Calculations on SmB2C2 in P4/mbm with HSE06 yield a DOS near EF (about ±0.2 eV) of 0.343 states/eV per atom, a spin polarization near the Fermi level of 80.10 % and a largest atomic spin magnetic moment of 5.417 μ_B.